First-principles data

Compound & Case & Functional & Remark & Specific surface energy (mean of both faces, relative to the crystal and free NH3 and H2O at 0 K) [J/m2] & Formation energy relative to bulk monoclinic P21/c and gas-phase NH$_3$ and H$_2$O at 0 K [meV per cation] & ΔE$_{bulk}$ of the parent phase relative to the m-phase (P21/c) [meV per cation] & Reaction energy ΔE per replacement of O with NH on the pristine film, consuming NH$_3$ and releasing H$_2$O (negative if favourable) [eV] \\
\hline
substrate-free Hf$_{0.5}$Zr$_{0.5}$O$_2$ film with a thickness of 8 cation layers, cut parallel to the (110) plane of the polar Pca21 crystal & 1:1 replacement of O with NH on both faces, 1 per face per 37 Å² cell, Hf and Zr occupying alternate planes, polar along c & r2SCAN on r2SCAN+rVV10 geometries & not checked against measurements & 2.2 & 698.6 & 55.3 & 1.189 \\